First-principles data

formula  case  theory  remark  E_des(etch product) [eV]
chlorinated (-111)-oriented slab of monoclinic HfO2 with 9.2 × 10¹⁴ chlorine atoms per cm²  reaction Hf(tfac)* + 3 Cl* → Hf vacancy + HfCl3(tfac)(g) (tfac = trifluoroacetylacetonate) at a top Hf atom (originally bonded to 4 O and 3 Cl), cell area 1.31 nm²  r2SCAN+rVV10  not checked against measurements; includes the strain of a crowded layer; may include a rearrangement of the surface  2.17
LaF3(0001)  reaction LaH2* + F* → La vacancy + LaH2F(g) at a top La atom (originally bonded to 9 F), 1.33 nm² cell  RPBE//r2SCAN+rVV10  not checked against measurements  3.90